Computed values

compound	space group	system	method	result
BaSrMo2O8	Pm	-0.8% biaxial strain in the (100) plane	PET-OMAD-S (machine-learned potential)	wavenumber of the lowest-lying optical phonon at the Brillouin zone centre (negative if imaginary) 41.72 cm⁻¹
cubic NiAlGe	F-43m	at a pressure of 8 GPa	DFT (LDA)	wavenumber of the lowest-lying optical phonon at the Brillouin zone centre (negative if imaginary) 235.2 cm⁻¹
cubic MgCd3S4	P-43m	-	SCAN	calculated band gap E_g 2.04 eV
orthorhombic HgZn2Te3	Imm2	-	DFT-r2SCAN	lattice constant a 4.417 Å; lattice constant b 13.26 Å; lattice constant c 6.279 Å; density ρ 6.447 g/cm3; average distance from each atom to its closest neighbor 2.676 Å